DFT results

When Nb (r2SCAN lattice parameters and atomic positions) is calculated with HSE06 + Boltzmann transport with a constant relaxation time (remark: the same calculation in r2SCAN missed its lab check on Hall coefficients for a constant mean free path), the ordinary weak-field Hall coefficient at 295 K (negative if electron-like) is 0.816 ×10⁻¹⁰ m³/C.